Computed values

- low-density amorphous InGaZnO4 (5.24 g/cm³), O atom (bonded to 3 In and 1 Zn; to 2 In and 1 Zn without the defect; 3.29 Å from the defect) at interstitial H (charge -1; as H on metal; nearest metals Zn at 1.6 Å, In at 2.0 Å, Ga at 2.9 Å, Ga at 3.1 Å and In at 3.3 Å): LAK on r2SCAN geometries (remark: such values missed their lab check; a learned potential made the glass; usually not the lowest form at this charge) electric quadrupole coupling constant C_Q of the O-17 nucleus -3.07 MHz